[r2SCAN+D3(BJ)] GaAl4P5 (I-4), +1% biaxial strain in the (110) plane: average ε∞ = 7.730, directionally averaged long-wavelength refractive index = 2.780
[r²SCAN] TiPtRhZn (I-4m2, #119): mass per unit volume = 11.96 g/cc, avg. NN distance rNN = 2.671 Å, lattice parameter along the a axis = 4.043 Å, c = 6.984 Å, mean distance between the rhodium site and the 12 closest atoms = 2.734 Å
[HSE] Ir4Cd4AlB (C2/m, #12): N(E) within ~0.2 eV of EF = 0.286 states/eV per atom
[GGA-PBEsol] BaPdZn2Si (I4mm, #107), +3% shear strain between [110] and [001]: N(E) within ~0.2 eV of EF = 0.459 states/eV per atom, strain energy = 1.964 meV/atom, shear stress component = 1.080 GPa
[r²SCAN] Cu2Si (Immm, #71): enthalpy of formation = 0.03 eV per atom
[SevenNet-l3i5 (machine-learned potential)] CrCu3 (Pm-3m, #221) (remark: not the ground state; without LO-TO splitting): highest Γ-point phonon frequency = 220 cm⁻¹
[WC] Ca2BiSb2 (Immm): N(E) within ~0.2 eV of EF = 0.425 states/eV per atom
[WC] CsGeFBr2 (P21/m, #11): enthalpy of formation = -1.64 eV per atom
[r²SCAN] Al5As4Sb (Imm2, #44), on the lattice of Ga5As4Sb: avg. NN distance rNN = 2.471 Å, mean distance between the aluminum site and the 4 closest atoms = 2.496 Å
[HSEsol] NbAgNi4 (F-43m, #216): average volume per atom = 12.0 A^3/atom
[GGA-PBEsol] IrN2 (P21/c), -2.4% biaxial strain in the (010) plane (remark: without LO-TO splitting): highest Γ-point phonon frequency = 956 cm⁻¹
[SCAN+rVV10] RuGa2 (Fddd, #70), +2.25% biaxial strain in the (001) plane, other dimensions held: strain energy = 17.63 meV/atom, average in-plane stress (tensile positive) = 7.950 GPa
[HSE06+D3] CdI2-type SiS2 (P-3m1), -1.5% biaxial strain in the (0001) plane: lowest Γ-point phonon frequency excluding acoustic modes (imaginary reported as negative) = 245.2 cm⁻¹
[r2SCAN+D3(BJ)-ATM] Li2TiCl6 (R-3): static εr = 9.1
[rev-vdW-DF2] Cu4Zr2Se3S3 (Cm, #8): calculated smallest valence-to-conduction band gap at the same k-point = 0.587 eV
[GGA-PBEsol] Co4Al3Ge (P4/mmm, #123), -1% biaxial strain in the (001) plane (remark: without LO-TO splitting): highest Γ-point phonon frequency = 398 cm⁻¹